Calculated properties

We ran vdW-DF2 on bromine adatom on the clean RuAl (110) surface (coverage of 1.00 nm⁻²) and found that its shortest bond from adsorbate Br to surface Ru is 2.71 Å.